HSE06 gives Ag3AuC4N4S4 [Pm] (remark: doubtful: the cell and its end members may not have kept one structure) an energy of mixing from AgCNS and AuCNS in the Pnnm structure of 3.953 meV/atom.